At the DFT (PBEsol) level, Zr2ZnN (R-3m) shows a formation energy from the elements of -1.07 eV atom⁻¹.
According to DFT (LDA), HfO₄Sr₂ (Pbam) (remark: doubtful: it includes the strain energy of another functional's geometry) has a formation energy from the elements of -3.66 eV atom⁻¹.
At the SCAN+rVV10 level, Mo₂NbPt (P4₂/mmc) (remark: doubtful: it includes the strain energy of another functional's geometry) shows a formation energy from the elements of -0.32 eV atom⁻¹.
At the DFT (r2SCAN) level, PSrZn (C2/m) shows a computed band-gap energy of 0.79 eV.
According to DFT (r2SCAN), AlAs₂Ga₃P₂ (P3m1) has a formation energy from the elements of -0.53 eV atom⁻¹.
According to MACE-MPA-0+D3(BJ) (machine-learned potential), B₂Ba₄BrClO₆ (P3m1) has a volume of 20.6 A^3/atom.
According to hybrid DFT (HSE06), Hf3TiO8 (C2/m) (on the lattice of Hf3ZrO8) has a frequency of the lowest Γ-point optical mode (negative values denote imaginary frequencies) of -122.6 1/cm.
According to DFT (r2SCAN), GaBNSb (P3m1) has a density of states within about 0.2 eV of the Fermi energy of 0.112 states/eV per atom, a free-carrier plasma energy in the ab plane of 3.006 eV, a ρ × λ (directional average) of 42.47 10⁻¹⁶ Ω m² and a basal-plane resistivity scaling figure of merit (ρ_0λ) of 34.50 10⁻¹⁶ Ω m².
According to hybrid DFT (HSE06), InLi₂Pt (F4̄3m) has a volume of 15.8 A^3/atom.
At the PET-OMAD-S (machine-learned potential) level, O₄SnZr (Cmmm) shows an E − E(I4̄m2) of -45.32 meV atom⁻¹.
According to DFT (r2SCAN), BaHfS₃ (Cmmm) has a computed band-gap energy of 1.17 eV.
According to DFT (PBEsol), BaCa₃SrTe₅ (Cm) has a formation energy from the elements of -1.68 eV atom⁻¹.